DFT results

Crystal & Symmetry & Method & Result \\
\hline
Rh$_2$Ge & No. 62 & r2SCAN & current spin polarisation (positive for majority spin) 0.00 %; minimum directional plasma frequency 2.76 eV; maximum plasma frequency over all directions 3.21 eV; ρ$_{0λ}$ 14.9 10⁻¹⁶ Ω m²; ρ$_{0λ}$ along the optimal transport axis 12.9 10⁻¹⁶ Ω m²; worst-axis ρλ product 16.2 10⁻¹⁶ Ω m² \\
CaCu$_2$Sn$_2$ & No. 12 & r2SCAN+rVV10 & current spin polarisation (positive for majority spin) 0.00 %; Fermi velocity (RMS average) 8.02 10⁵ m/s; minimum directional plasma frequency 4.16 eV; ρ$_{0λ}$ 15.1 10⁻¹⁶ Ω m²; ρ$_{0λ}$ along the optimal transport axis 12.8 10⁻¹⁶ Ω m²; worst-axis ρλ product 20.7 10⁻¹⁶ Ω m² \\
Ba$_2$In$_2$Bi$_3$ & No. 12 & r2SCAN & current spin polarisation (positive for majority spin) 0.00 %; minimum directional plasma frequency 0.69 eV; maximum plasma frequency over all directions 2.15 eV; ρ$_{0λ}$ 85.2 10⁻¹⁶ Ω m²; ρ$_{0λ}$ along the optimal transport axis 52.7 10⁻¹⁶ Ω m²; worst-axis ρλ product 436.9 10⁻¹⁶ Ω m² \\
BaIn & No. 63 & r2SCAN+rVV10 & current spin polarisation (positive for majority spin) 0.00 %; Fermi velocity (RMS average) 1.77 10⁵ m/s; minimum directional plasma frequency 0.33 eV; ρ$_{0λ}$ 615.6 10⁻¹⁶ Ω m²; ρ$_{0λ}$ along the optimal transport axis 492.6 10⁻¹⁶ Ω m²; worst-axis ρλ product 734.7 10⁻¹⁶ Ω m² \\
Chevrel-phase YMo$_6$S$_8$ & No. 148 & r2SCAN & current spin polarisation (positive for majority spin) 0.00 %; minimum directional plasma frequency 1.04 eV; maximum plasma frequency over all directions 2.11 eV; ρ$_{0λ}$ 47.1 10⁻¹⁶ Ω m²; ρ$_{0λ}$ along the optimal transport axis 23.2 10⁻¹⁶ Ω m²; worst-axis ρλ product 97.6 10⁻¹⁶ Ω m² \\
NaSr$_2$Au$_4$ & No. 166 & r2SCAN & current spin polarisation (positive for majority spin) 0.00 %; minimum directional plasma frequency 3.75 eV; maximum plasma frequency over all directions 4.10 eV; ρ$_{0λ}$ 19.9 10⁻¹⁶ Ω m²; ρ$_{0λ}$ along the optimal transport axis 19.2 10⁻¹⁶ Ω m²; worst-axis ρλ product 21.6 10⁻¹⁶ Ω m² \\
Y$_3$AlO & No. 221 & r2SCAN & current spin polarisation (positive for majority spin) 0.00 %; minimum directional plasma frequency 3.97 eV; maximum plasma frequency over all directions 3.97 eV; ρ$_{0λ}$ 14.8 10⁻¹⁶ Ω m²; ρ$_{0λ}$ along the optimal transport axis 14.8 10⁻¹⁶ Ω m²; worst-axis ρλ product 14.8 10⁻¹⁶ Ω m² \\
Mg$_4$Pt$_2$Ag & No. 166 & r2SCAN & current spin polarisation (positive for majority spin) 0.00 %; minimum directional plasma frequency 4.72 eV; maximum plasma frequency over all directions 6.03 eV; ρ$_{0λ}$ 13.2 10⁻¹⁶ Ω m²; ρ$_{0λ}$ along the optimal transport axis 12.0 10⁻¹⁶ Ω m²; worst-axis ρλ product 16.5 10⁻¹⁶ Ω m² \\
KNi3S3 & P63/m & r2SCAN+rVV10 & current spin polarisation (positive for majority spin) 0.00 %; Fermi velocity (RMS average) 6.84 10⁵ m/s; minimum directional plasma frequency 0.44 eV; ρ$_{0λ}$ 57.5 10⁻¹⁶ Ω m²; ρ$_{0λ}$ along the optimal transport axis 19.6 10⁻¹⁶ Ω m²; a-axis plasma frequency 0.44 eV \\
PtTe2 & P-3m1 & r2SCAN+D4 & current spin polarisation (positive for majority spin) 0.00 %; Fermi velocity (RMS average) 6.16 10⁵ m/s; a-axis plasma frequency 4.03 eV; ħω_p,b 4.03 eV; plasma frequency ω$_p$ along c 3.90 eV; minimum directional plasma frequency 3.90 eV \\
RhBi2 & P21/c & r2SCAN+rVV10 & current spin polarisation (positive for majority spin) 0.00 %; Fermi velocity (RMS average) 4.94 10⁵ m/s; minimum directional plasma frequency 1.35 eV; ρ$_{0λ}$ 62.4 10⁻¹⁶ Ω m²; ρ$_{0λ}$ along the optimal transport axis 49.1 10⁻¹⁶ Ω m²; worst-axis ρλ product 122.8 10⁻¹⁶ Ω m² \\
Pt2AuZn4 & Cmmm & r2SCAN & current spin polarisation (positive for majority spin) 0.00 %; minimum directional plasma frequency 3.97 eV; maximum plasma frequency over all directions 7.04 eV; ρ$_{0λ}$ 14.1 10⁻¹⁶ Ω m²; ρ$_{0λ}$ along the optimal transport axis 9.9 10⁻¹⁶ Ω m²; worst-axis ρλ product 31.0 10⁻¹⁶ Ω m² \\
Co2GaGe2 & P-3m1 & r2SCAN & current spin polarisation (positive for majority spin) 0.00 %; minimum directional plasma frequency 2.98 eV; maximum plasma frequency over all directions 4.38 eV; ρ$_{0λ}$ 16.7 10⁻¹⁶ Ω m²; ρ$_{0λ}$ along the optimal transport axis 13.7 10⁻¹⁶ Ω m²; worst-axis ρλ product 29.9 10⁻¹⁶ Ω m² \\
LaNb$_2$O$_6$ & No. 12 & r2SCAN & current spin polarisation (positive for majority spin) 0.00 %; minimum directional plasma frequency 0.09 eV; maximum plasma frequency over all directions 3.73 eV; ρ$_{0λ}$ 60.1 10⁻¹⁶ Ω m²; ρ$_{0λ}$ along the optimal transport axis 20.7 10⁻¹⁶ Ω m²; Fermi velocity (RMS average) 5.79 10⁵ m/s \\
ScZr$_4$Te$_8$ & No. 166 & r2SCAN & current spin polarisation (positive for majority spin) 0.00 %; minimum directional plasma frequency 2.01 eV; maximum plasma frequency over all directions 3.54 eV; ρ$_{0λ}$ 26.4 10⁻¹⁶ Ω m²; ρ$_{0λ}$ along the optimal transport axis 20.3 10⁻¹⁶ Ω m²; worst-axis ρλ product 65.0 10⁻¹⁶ Ω m² \\
SrNiSn & No. 62 & r2SCAN & current spin polarisation (positive for majority spin) 0.00 %; minimum directional plasma frequency 2.92 eV; maximum plasma frequency over all directions 3.49 eV; ρ$_{0λ}$ 20.9 10⁻¹⁶ Ω m²; ρ$_{0λ}$ along the optimal transport axis 18.2 10⁻¹⁶ Ω m²; worst-axis ρλ product 23.2 10⁻¹⁶ Ω m² \\